Calculated properties

We ran DFT (r2SCAN) on CuOP₂Y₂ (C2/m, #12) and found that its elastic constant (C46) is -22.7 GPa.
When FeNi₃P₂ (Ibam, #72) is calculated with DFT (r2SCAN), the elastic constant (C11) is 305 GPa, the elastic constant (C12) is 140 GPa, the elastic constant (C13) is 130 GPa, the elastic constant (C22) is 405 GPa, the elastic constant (C23) is 158 GPa and the elastic constant (C33) is 294 GPa.
We ran DFT (r2SCAN) on Co₄CuGa₅ (P4/mmm, #123) and found that its elastic constant (C11) is 228 GPa, its elastic constant (C12) is 140 GPa, its elastic constant (C13) is 138 GPa, its elastic constant (C33) is 233 GPa, its elastic constant (C44) is 103 GPa and its elastic constant (C66) is 106 GPa.
We ran DFT (r2SCAN) on ScNi2Al5 (I4/mmm) and found that its elastic constant (C11) is 219 GPa, its elastic constant (C12) is 50.9 GPa, its elastic constant (C13) is 77.0 GPa, its elastic constant (C33) is 199 GPa, its elastic constant (C44) is 93.7 GPa and its elastic constant (C66) is 85.1 GPa.
When B₄MoNi₂ (Immm, #71) is calculated with DFT (r2SCAN), the elastic constant (C11) is 562 GPa, the elastic constant (C12) is 174 GPa, the elastic constant (C13) is 165 GPa, the elastic constant (C22) is 470 GPa, the elastic constant (C23) is 188 GPa and the elastic constant (C33) is 561 GPa.
When CaAl2O4 (P21/m) is calculated with DFT (r2SCAN), the elastic constant (C11) is 435 GPa, the elastic constant (C12) is 92.0 GPa, the elastic constant (C13) is 42.6 GPa, the elastic constant (C22) is 286 GPa, the elastic constant (C23) is 110 GPa and the elastic constant (C33) is 318 GPa.
When CoFeSiTi (F-43m, #216) is calculated with DFT (r2SCAN), the elastic constant (C11) is 360 GPa, the elastic constant (C12) is 135 GPa and the elastic constant (C44) is 139 GPa.
We ran DFT (r2SCAN) on Cr₂Ga₂V (C2/m, #12) and found that its elastic constant (C46) is 14.8 GPa.
We ran DFT (r2SCAN) on FeGaRh₆ (C2/m, #12) and found that its elastic constant (C11) is 396 GPa, its elastic constant (C12) is 190 GPa, its elastic constant (C13) is 144 GPa, its elastic constant (C22) is 331 GPa, its elastic constant (C23) is 205 GPa and its elastic constant (C33) is 377 GPa.
We ran r2SCAN+rVV10 on F₆H₆O₂Zr (C2/c, #15) and found that its elastic constant (C46) is 7.3 GPa.
When YMg2SnN (P4/mmm) is calculated with DFT (r2SCAN), the elastic constant (C11) is 147 GPa, the elastic constant (C12) is 71.7 GPa, the elastic constant (C13) is 39.1 GPa, the elastic constant (C33) is 209 GPa, the elastic constant (C44) is 74.7 GPa and the elastic constant (C66) is 96.9 GPa.
When Sc2HfZr2 (Cmcm) is calculated with DFT (r2SCAN), the elastic constant (C11) is 97.7 GPa, the elastic constant (C12) is 61.8 GPa, the elastic constant (C13) is 64.3 GPa, the elastic constant (C22) is 101 GPa, the elastic constant (C23) is 63.3 GPa and the elastic constant (C33) is 95.6 GPa.
We ran DFT (r2SCAN) on Ba3Ni(CN)3 (P63/m) and found that its elastic constant (C11) is 92.3 GPa, its elastic constant (C12) is 46.3 GPa, its elastic constant (C13) is 17.8 GPa, its elastic constant (C33) is 106 GPa and its elastic constant (C44) is 12.8 GPa.
We ran r2SCAN+rVV10 on BiPSe₂Y₄ (P2/m, #10) and found that its elastic constant (C46) is 22.7 GPa.
When Te₃Tl₂ (C2/c, #15) is calculated with r2SCAN+rVV10, the elastic constant (C44) is 8.2 GPa, the elastic constant (C55) is 13.5 GPa, the elastic constant (C66) is 10.0 GPa, the elastic constant (C15) is -2.7 GPa, the elastic constant (C25) is 0.2 GPa and the elastic constant (C35) is -1.3 GPa.
We ran r2SCAN+U on CaMnO₈S₂ (C2/m, #12) and found that its elastic constant (C11) is 74.2 GPa, its elastic constant (C12) is 32.3 GPa, its elastic constant (C13) is 29.6 GPa, its elastic constant (C22) is 152 GPa, its elastic constant (C23) is 61.2 GPa and its elastic constant (C33) is 93.4 GPa.
We ran r2SCAN+rVV10 on BaSiTe₃ (P-1, #2) and found that its elastic constant (C45) is -1.1 GPa, its elastic constant (C46) is -3.7 GPa and its elastic constant (C56) is 1.2 GPa.
We ran DFT (r2SCAN) on Gd11Y5O24 (C2) and found that its elastic constant (C44) is 69.0 GPa, its elastic constant (C55) is 50.8 GPa, its elastic constant (C66) is 67.7 GPa, its elastic constant (C15) is 0.1 GPa, its elastic constant (C25) is 0.0 GPa and its elastic constant (C35) is 0.0 GPa.
We ran DFT (r2SCAN) on Bi₃F₆N (Pbcm, #57) and found that its elastic constant (C44) is 30.4 GPa, its elastic constant (C55) is 36.4 GPa and its elastic constant (C66) is 30.9 GPa.
We ran r2SCAN+rVV10 on C10H5Cl4NS2 (P21) and found that its elastic constant (C11) is 15.6 GPa, its elastic constant (C12) is 6.8 GPa, its elastic constant (C13) is 11.0 GPa, its elastic constant (C22) is 20.2 GPa, its elastic constant (C23) is 6.3 GPa and its elastic constant (C33) is 15.2 GPa.
We ran r2SCAN+U on In2V2O7 (Fd-3m) and found that its elastic constant (C11) is 373 GPa, its elastic constant (C12) is 138 GPa and its elastic constant (C44) is 43.5 GPa.
We ran r2SCAN+rVV10 on CsBaVS4 (Pnma) and found that its elastic constant (C44) is 12.7 GPa, its elastic constant (C55) is 14.8 GPa and its elastic constant (C66) is 8.9 GPa.
We ran r2SCAN+rVV10 on S₄SnTl₄ (P2₁/c, #14) and found that its elastic constant (C11) is 37.8 GPa, its elastic constant (C12) is 19.6 GPa, its elastic constant (C13) is 20.8 GPa, its elastic constant (C22) is 40.9 GPa, its elastic constant (C23) is 18.1 GPa and its elastic constant (C33) is 37.5 GPa.
We ran r2SCAN+rVV10 on La4RhSe2S (P2/m) and found that its elastic constant (C46) is 13.8 GPa.
When CuMg2IrO6 (P1) is calculated with DFT (r2SCAN), the elastic constant (C44) is 59.3 GPa, the elastic constant (C55) is 76.8 GPa, the elastic constant (C66) is 78.5 GPa, the elastic constant (C14) is -0.6 GPa, the elastic constant (C15) is 1.3 GPa and the elastic constant (C16) is 7.5 GPa.
When La3Ni6Zn5 (Immm) is calculated with DFT (r2SCAN), the elastic constant (C11) is 165 GPa, the elastic constant (C12) is 67.5 GPa, the elastic constant (C13) is 85.1 GPa, the elastic constant (C22) is 114 GPa, the elastic constant (C23) is 63.6 GPa and the elastic constant (C33) is 132 GPa.
We ran DFT (r2SCAN) on Zr3PdAl3Ge2 (P-62m) and found that its elastic constant (C11) is 164 GPa, its elastic constant (C12) is 114 GPa, its elastic constant (C13) is 104 GPa, its elastic constant (C33) is 210 GPa and its elastic constant (C44) is 86.6 GPa.
We ran DFT (r2SCAN) on ordered Hf₂CSe₀.₅S₀.₅ (P-6m2, #187) and found that its elastic constant (C11) is 322 GPa, its elastic constant (C12) is 87.0 GPa, its elastic constant (C13) is 105 GPa, its elastic constant (C33) is 340 GPa and its elastic constant (C44) is 142 GPa.
When Ba₅In₄ (C2/m, #12) is calculated with DFT (r2SCAN), the elastic constant (C44) is 12.4 GPa, the elastic constant (C55) is 5.4 GPa, the elastic constant (C66) is 13.9 GPa, the elastic constant (C15) is 2.0 GPa, the elastic constant (C25) is -0.7 GPa and the elastic constant (C35) is -0.5 GPa.
When BaIn₁₁Mg (C2/m, #12) is calculated with DFT (r2SCAN), the elastic constant (C11) is 52.2 GPa, the elastic constant (C12) is 32.3 GPa, the elastic constant (C13) is 33.7 GPa, the elastic constant (C22) is 60.3 GPa, the elastic constant (C23) is 32.4 GPa and the elastic constant (C33) is 43.6 GPa.
When GeIn₂O₆Zn (R3, #146) is calculated with DFT (r2SCAN), the elastic constant (C11) is 305 GPa, the elastic constant (C12) is 148 GPa, the elastic constant (C13) is 77.5 GPa, the elastic constant (C33) is 203 GPa, the elastic constant (C44) is 51.7 GPa and the elastic constant (C14) is 20.3 GPa.
When AgPtY₂ (P2₁/m, #11) is calculated with DFT (r2SCAN), the elastic constant (C11) is 120 GPa, the elastic constant (C12) is 83.8 GPa, the elastic constant (C13) is 68.0 GPa, the elastic constant (C22) is 124 GPa, the elastic constant (C23) is 73.6 GPa and the elastic constant (C33) is 107 GPa.